First-principles data

HgZn2SSe2 (Cm), (010) surface, 8.0 Å film / DFT (LDA) (remark: doubtful: it includes the strain energy of another functional's geometry) / γ$_{surf}$: 0.42 J/m²
Mg4La2AuAg (Amm2), (110) surface, 6.0 Å film / DFT-PBEsol / γ$_{surf}$: 1.15 J/m²
tetragonal Ca1 Cu4 Mg2 (100) surface (I4/mmm), slab thickness = 6.6 Å / DFT-PBEsol / γ$_{surf}$: 1.30 J/m²
hexagonal In1 N2 Sb1 Ti4 (11-20) surface (P-6m2), slab thickness = 7.9 Å / hybrid DFT (HSE06) (remark: doubtful: it includes the strain energy of another functional's geometry) / γ$_{surf}$: 1.51 J/m²
tetragonal Ca2 Sr1 Zn3 (110) surface (P4/mmm), slab thickness = 10.4 Å / r2SCAN+rVV10 / γ$_{surf}$: 0.78 J/m²
Ba2NiB2O6 (C2/m), (010) surface, 7.9 Å film / DFT (r2SCAN) / γ$_{surf}$: 1.02 J/m²
tetragonal Al3 Zr5 (101) surface (I4/mcm), slab thickness = 9.6 Å / hybrid DFT (HSE06) (remark: doubtful: it includes the strain energy of another functional's geometry) / γ$_{surf}$: 1.78 J/m²
NiAu5Cu6 (Cmmm), (010) surface, 17.5 Å film / HISS (remark: doubtful: it includes the strain energy of another functional's geometry) / γ$_{surf}$: 1.21 J/m²